Computed values

r2SCAN+rVV10 gives a surface Ir atom (bonded to H and 9 Ir, and to C of the adsorbate; level with the adsorbate-free surface's top heavy atom) beside intact adsorbed CoCp2 on bare Ir(111) (coverage 0.98 per nm²) (remark: partly dissociated, with a bond stretched by over 18%) a bond distance R(Ir–H) of 1.84 angstrom, a min. Ir-Ir bond distance of 2.65 angstrom, a largest bond length d(Ir–Ir) of 2.80 angstrom and a d(Ir–C_ads) of 2.14 angstrom.